- In0.5Ga0.5As0.9375Sb0.0625/Al0.5Ga0.5As0.25Sb0.75 heterojunction grown on InP(001): HSE06 + spin-orbit coupling conduction band offset (second layer relative to the first layer) 0.960 eV, valence band offset (first layer relative to the second layer) -0.337 eV, theoretical band gap of the first layer 0.562 eV, theoretical band gap of the second layer 1.19 eV
- β-Al0.25In0.25Ga1.5O3/β-AlGaO3 heterojunction grown on β-Ga2O3(010): a dielectric-dependent hybrid + spin-orbit coupling conduction band offset (second layer relative to the first layer) 1.10 eV, theoretical band gap of the first layer 5.02 eV, theoretical band gap of the second layer 6.12 eV